First-principles data

| Formula | System | Method | Remark | Result |
|---|---|---|---|---|
| a-SiO₂ with a surface OH coverage of 4.1 per nm² | reaction O-H* + SiH2I2 → O-SiH2I* + HI at a full inhibitor layer of (dimethylamino)trimethylsilane (bound by SiMe3(NMe2) + H* → SiC3H9* + C2H7N; 2.8 per nm²), 1.45 nm² cell, gas at 10 Pa | transition-state theory on rev-vdW-DF2//r2SCAN+rVV10 | not checked against measurements; one patch of a glass that a learned potential made; the slab has a lower form; with estimated vibrations | log10 of the net rate per site in s⁻¹, ignoring competing reactions (250 °C) -13.8; log10 of the net rate per site in s⁻¹, ignoring competing reactions (400 °C) -11.0; log10 of the net rate per site in s⁻¹, ignoring competing reactions (550 °C) -9.2 |
| amorphous Si3N4 with 4.3 NH2 and 4.3 NH per nm², carrying the product of RuCpEt(CO)2 → RuC9H10O2* (with new covalent bonds) | reaction Ru(C5H5)Et(CO)2* + H2 → RuHEt(CO)2* + CpH, 1.16 nm² cell, gas at 10 Pa | transition-state theory on r2SCAN+rVV10 | not checked against measurements; its edge-sharing tetrahedra may be unusually reactive; one patch of a glass that a learned potential made; the reference surface relaxed to a lower form; the slab has a lower form | log10 of the net rate per site in s⁻¹, ignoring competing reactions (150 °C) -16.6; log10 of the net rate per site in s⁻¹, ignoring competing reactions (250 °C) -12.8; log10 of the net rate per site in s⁻¹, ignoring competing reactions (350 °C) -10.2; log10 of the net rate per site in s⁻¹, ignoring competing reactions (450 °C) -8.3 |
| bare TiN(100) | reaction RuCpEt(CO)2 → Ru(C5H5)Et(CO)* + CO* (RuCpEt(CO)2 = dicarbonyl(cyclopentadienyl)(ethyl)ruthenium) at a full inhibitor layer of acetic acid (bound by AcOH → C2H3O2* + ½ H2; 5.6 per nm²), 1.78 nm² cell, gas at 10 Pa | transition-state theory on optB88-vdW//r2SCAN+rVV10 | not checked against measurements; a product has no bond to the surface, and might desorb; an unconfirmed saddle; its electronic state is in doubt; the product can fall back, so it assumes a further step that takes 1 s; with estimated vibrations | log10 of the net rate per site in s⁻¹, ignoring competing reactions (150 °C) -34.8; log10 of the net rate per site in s⁻¹, ignoring competing reactions (250 °C) -31.3; log10 of the net rate per site in s⁻¹, ignoring competing reactions (350 °C) -28.9 |
| clean Ru(0001) surface | reaction Hf(NMe2)4 → Hf(NMe2)3* + NMe2* (Hf(NMe2)4 = tetrakis(dimethylamido)hafnium) at a full inhibitor layer of p-toluidine (bound by toluidine → C7H8N* + ½ H2; 1.9 per nm²), 1.57 nm² cell, gas at 10 Pa | transition-state theory on rev-vdW-DF2//r2SCAN+rVV10 | not checked against measurements; from a constrained structure, not a true saddle; the inhibitors move aside, over an unknown barrier; the product can fall back, so it assumes a further step that takes 1 s; with estimated vibrations | log10 of the net rate per site in s⁻¹, ignoring competing reactions (150 °C) -21.9; log10 of the net rate per site in s⁻¹, ignoring competing reactions (250 °C) -21.5; log10 of the net rate per site in s⁻¹, ignoring competing reactions (350 °C) -21.2 |